Simulation summary

PBEsol + Landauer transport predicts that the bcc Mo(110) / 7.1 C atoms per nm² / bcc Mo(110) junction (listed from the bottom up, close-packed rows parallel) (remark: the same calculation in r2SCAN missed its lab check on sharp joins of pure metals; an idealized interface) has an ASR (area-specific resistance) of 0.774 fΩ m², a R̄ of 48.0 % and an area-normalised Landauer conductance, G/A of 0.6204 ×10¹⁵ S/m².
rev-vdW-DF2//r2SCAN+rVV10 predicts that adsorption structure of HfF₄ on bare, non-hydroxylated α-MoO₃(010) (undissociated, 0.77 molecules/nm²) (remark: not checked against measurements) has an E_ads (negative for stable adsorption) of -0.56 eV.
r2SCAN with semicore states gives an O atom (bonded to 2 In and 1 Ga at 2.02 to 2.07 Å) in amorphous In-Ga oxide (In:Ga = 1:2) (defect-free, quenched sample 1) (remark: such values missed their lab check; a learned potential made the glass) a ¹⁷O C_Q of 5.34 MHz.
r2SCAN with spin–orbit coupling + Boltzmann transport with a constant relaxation time gives Heusler LiAg2In [Fm-3m] (r2SCAN structure) (remark: the same calculation in r2SCAN missed its lab check on Hall coefficients for a constant mean free path) a low-field ordinary Hall constant at 295 K (positive if hole-like) of 0.634 ×10⁻¹⁰ m³/C.